DFT results

Crystal  Space group  System  Method  Remark  Result
the gas-phase dissociative ionization e⁻ + TiCl(NMe2) → Ti(NMe2) + Cl⁺ + 2 e⁻  -  -  ωB97M-V//ωB97X-D3(BJ)  not checked against measurements; a ground state's spin is unsure  thermodynamic threshold energy at 0 K 18.13 eV
BAs  F-43m  coherent twin interface on the (111) plane, rotation twin, 2% biaxial tensile strain in the plane  HSE06 on r2SCAN geometries  not checked against measurements  planar fault energy 36.8 mJ/m²
anatase TiO2  -  complex formed by Al on the Ti site and a vacant O site, charge +1, atom: O with 1 Al at 1.85 Å and 2 Ti at 1.92 Å, 1.9 Å from the defect  r2SCAN ΔSCF  such values missed their lab check; HSE06 may give another structure  binding-energy shift of the O 1s photoemission peak from its position in the defect-free material 0.10 eV; O 1s BE shift due to initial-state effects, relative to the perfect lattice -0.22 eV; screening contribution to the O 1s binding-energy shift with respect to the pristine crystal 0.32 eV
Si(111) slab whose topmost Si atoms each carry one H  -  reaction Si-H* + ZrCl4 → Si-ZrCl3* + HCl (ligand exchange on a hydrogen-ended surface), simulation cell of area 1.15 nm²  RPBE//r2SCAN+rVV10  not checked against measurements  activation energy Ea measured from the adsorbed state 2.22 eV; transition-state energy relative to the separated reactants 2.52 eV; reverse energy barrier from the product state before desorption 0.32 eV; overall ΔE‡ including the desorption step (greatest rise from any state to any that follows it) 2.52 eV
SiGe  F-43m  recoiling Ge atom, bonded to 4 Si, 144-atom cell at 0 K, kicked about 3° off [-1-1-1], 3° from pointing at a bonded neighbour, on a line that passes 0.1 Å from the Si atom 2.4 Å ahead, one trajectory after a recoil of 11.9 eV  r2SCAN molecular dynamics  -  E_kin of the PKA at 58.99 fs 0.11 eV; E_kin of the PKA at 89.66 fs 0.06 eV; E_kin of the PKA at 134.06 fs 0.06 eV; E_kin of the PKA at 198.65 fs 0.01 eV; E_kin of the PKA at 298.02 fs 0.00 eV; E_kin of the PKA at 447.07 fs 0.06 eV
benzene adsorbed on bare Cu(111)  -  associative (non-dissociative) adsorption at 1.14 nm⁻²  r2SCAN+rVV10  -  Q_Bader(adsorbate), net 0.01 e; ΔWF on adsorption -0.96 eV
monoclinic HfO2  P21/c  P on O's site, on the O site with 4 Hf neighbours at a mean 2.20 Å, net spin 1 μB at charge +4 and 0 μB at charge +3  HSE06  it has rearranged away from the named sites; one charge is never the lowest (negative U); such barriers missed their lab check, and real ones can be far lower  Marcus barrier for electron capture in charge state +4 2.44 eV
bare TiN(100) vs. amorphous SiO2 (4.1 OH nm⁻²)  -  initial uptake of tricarbonyl(1,3-cyclohexadiene)ruthenium after the inhibitor bis(dimethylamino)dimethylsilane (100 Pa; a full layer wherever it stays), p_precursor = 10 Pa  transition-state theory on r2SCAN+rVV10 (no better than guessing on published processes)  this method missed its lab check on sticking probabilities; first steps on ideal surfaces, not a film's selectivity; one patch of a glass that a learned potential made; the slab has a lower form; this approach missed its lab check on selectivity; uptake on SiO2 may be too high; uptake on TiN(100) is rough  orders of magnitude in uptake-rate ratio, TiN(100) over SiO2, at 150 °C -4.5; orders of magnitude in uptake-rate ratio, TiN(100) over SiO2, at 250 °C -4.1
P6₃mc phase of ZnO with 2.08% of its zinc atoms replaced by indium (8.8×10²⁰ cm⁻³)  -  periodic charge-neutral doping, pristine r2SCAN lattice constants, SOC not included  TASK on r2SCAN geometries  not checked against measurements  dopant scattering strength for electrons 1.05 eV from the band edge at scattering vector 0.60 Å⁻¹, as rms matrix element times cell volume 140 eV Å³
transition state in the aqueous cleavage of the Ti-O bond of Ti(OH)2F-OTi(OH)3 (a cluster model of TiO2) by acid hydrolysis with H3O⁺  -  3 further explicit waters, etchant at 1 mol/L, hydrolysis; at this point: Ti-O breaks  ωB97M-V/SMD//B3LYP-D4  -  IAO charge on the central Ti atom 1.56 e; q_IAO(leaving O) -0.75 e
Al0.67Sc0.33N:B (8.33 cat%), layered hexagonal structure with the layers fixed flat  -  +2% biaxial strain relative to the wurtzite phase's (0001) plane, one Al28Sc16B4N48 SQS cell  r2SCAN+rVV10  the same calculation in HSE06 missed its lab check  calculated band gap (counting any defect levels) 1.78 eV
In ad-cluster of 4 atoms on Al(111)  -  lowest in energy among the flat-lying isomers  r2SCAN+rVV10  -  smallest In-In separation within the cluster 3.07 Å; nearest-neighbour distance to surface Al 2.88 Å; net spin magnetization of the cluster by Hirshfeld partitioning 0.0 μB; cluster adhesion energy referenced to the unrelaxed gas-phase cluster in its supported shape (positive means bound) 5.53 eV
gaseous BH2I⁻  -  doublet, anion of: iodoborane  ωB97X-D3(BJ)  -  B Hirshfeld charge -0.32 e; q_Hirshfeld per H atom -0.14 e; I Hirshfeld charge -0.41 e; Hirshfeld spin density on B 0.75; Hirshfeld spin population on each H atom 0.06; Hirshfeld spin density on I 0.13
Σ21 (111) twist grain boundary in rock-salt MgO  -  -  HSE06  not checked against measurements  GB energy 1.420 J/m²
wurtzite GaN with 8.33% Mg and 8.33% Si on the cation sublattice  -  (0001) epitaxial film, 0% biaxial strain, alloy modeled by one Ga40Mg4Si4N48 SQS  r2SCAN+rVV10  -  average Born effective charge of Ga perpendicular to the c axis 2.63 e; average cc component of the Born effective charge tensor of Ga 2.77 e; average Born effective charge of Mg perpendicular to the c axis 1.85 e; average cc component of the Born effective charge tensor of Mg 1.98 e; average Born effective charge of Si perpendicular to the c axis 3.18 e; average cc component of the Born effective charge tensor of Si 3.19 e
ZrNiSi  Pnma  at the r2SCAN equilibrium geometry, lattice constants ordered b < a < c  r2SCAN+SOC  -  ballistic-limit conductance per cross-sectional area, current crossing the (111) plane 0.0863 ×10¹⁵ S/m²
CH2OH adsorbed on Rh(111) with an Cl precoverage of 6.0 nm⁻²  -  A = 1.01 nm²  rev-vdW-DF2  this method missed its lab check on clean surfaces  ΔEf (vs. CH4(g), H2O(g), H2(g)) 0.92 eV; change in adsorption energy relative to the clean surface (positive = weaker binding) 0.02 eV
gas-phase reaction In(OSiMe3)3 → In(OSiMe3)2 + OSiMe3  -  -  PBE0-D3(BJ)  not checked against measurements  bond dissociation enthalpy (BDE) at 298 K 351.4 kJ mol⁻¹; entropy of reaction at 298 K and 1 bar 207 J/(mol K)
solid C11H23ClGeN2 (SMILES CC(C)[N]1C(C(C)(C)C)=[N+](C(C)C)[Ge-]1[Cl])  -  molecular solid, space group C2/c, 4 f.u. per primitive cell, ordered approximation to the disordered crystal  r2SCAN+rVV10//rev-vdW-DF2  the same calculation in rev-vdW-DF2 missed its lab check on differences between like compounds  magnitude of the static lattice energy (vibrations neglected) 112.0 kJ mol⁻¹; enthalpy of sublimation at 298 K, estimated as the static sublimation energy minus 2RT 107.0 kJ mol⁻¹
amorphous In-Zn oxide (In:Zn = 1:5)  -  O atom (bonded to 1 In and 3 Zn at 1.97 to 2.20 Å), defect-free, quenched sample 2  r2SCAN  such values missed their lab check; a learned potential made the glass  C_Q(¹⁷O) 2.19 MHz; electric field gradient asymmetry parameter 0.74
lone Ir atom on a free-standing graphene membrane with a 21.8° tilt grain boundary consisting of pentagons and heptagons  -  adsorption minimum, periodically repeated 96-atom sheet  r2SCAN+rVV10  -  work function on the adatom side of the sheet 4.33 eV
the gas-phase reaction Ge(NEtMe)4 + HF → GeF(NEtMe)3 + HNEtMe  -  -  transition-state theory on PBE0-D3(BJ)  not checked against measurements; the reactants first form a complex; the barrier from the reactants' complex may be much higher  log10 of the rate per molecule in s⁻¹ at a co-reactant partial pressure of 100 Pa and 200 °C 2.3; log10 of the rate per molecule in s⁻¹ at a co-reactant partial pressure of 100 Pa and 300 °C 2.4; log10 of the rate per molecule in s⁻¹ at a co-reactant partial pressure of 100 Pa and 400 °C 2.4
low-density a-InGaZnO4 (ρ = 5.24 g/cm³)  -  O atom (bonded to 2 Ga and 1 Zn at 1.87 to 1.97 Å), quenched structure 1, no defects  r2SCAN with semicore states  such values missed their lab check; a learned potential made the glass  C_Q(¹⁷O) 3.91 MHz
bond-breaking attack of HF with H3O⁺ on the Si–Si bond of the Si model cluster Si(SiH3)2(OH)-SiH3 in water  -  3 extra waters included explicitly, relative to the preassociated etchant at 1 M, direct path without adduct, other than the lowest found  r2SCAN-D4/SMD//B3LYP-D4  this method missed its lab check; a structure keeps a stray imaginary mode  ΔG‡ at 25 °C (maximum rise in G from the reactants or any prior minimum) 130.6 kJ mol⁻¹